| Compound | Symmetry | Case | Method | Remark | Largest atomic spin magnetic moment [μB] |
|---|---|---|---|---|---|
| double perovskite ReCoBa2O6 | - | - | PBEsol+U | not the ground state | 2.213 |
| Ba2V3O9 | P21 | - | SOGGA | - | 0.916 |
| Zn3CaF8 | Cm, monoclinic | neutral missing Zn atom (site 1 of 3), 36 atoms per supercell | r2SCAN | - | 0.140 |
| Al5As4Sb | Cm, monoclinic | neutral missing Al atom (site 5 of 5), 50 atoms per supercell | HSE12 | - | 0.433 |